{"compound": "single Cu adatom on W(110) with Zr in a quarter of its top layer", "method": "r²SCAN+rVV10", "remark": "the added element's arrangement is assumed", "dTS(ad–W), shortest, lowest-barrier hop [angstrom]": 2.38, "adatom height at the transition state of the easiest hop, relative to the clean surface's outermost atom [angstrom]": 1.90, "Bader charge at the transition state of the lowest-barrier hop [e]": -0.27, "abs(ms) of the adatom from Hirshfeld partitioning, saddle point of the lowest-barrier hop [μB]": 0.00}